Simulation summary

formula  system  theory  remark  mixing energy relative to isostructural PbSnBr4 and PbSnI4 sheets [meV atom⁻¹]
Sn2Pb2I3Br5  nanosheet  GGA-PBEsol  doubtful: the cells may differ in a second way, such as a distortion that only some of them made, so their differences needn't come from the stated change  3.086